| compound | symmetry | theory | D_calc [g/cm^3] | energy relative to the most stable decomposition products [meV per atom] | energy of cohesion [eV/atom] |
|---|---|---|---|---|---|
| Na3AgCl4 | Pm-3m | r2SCAN | 3.04 | 0 | 3.15 |